Simulation summary

At the ωB97M-V//ωB97X-D3(BJ) level, gaseous VCp (name: (cyclopentadienyl)vanadium) shows a V 4s weight in the hole orbital created by vertical ionization of 85 %, a fraction of the vertically ionized orbital outside the occupied free-atom shells of 10 % and a root-mean-square (RMS) radius of the orbital from which the electron is removed in vertical ionization of 1.9 Å.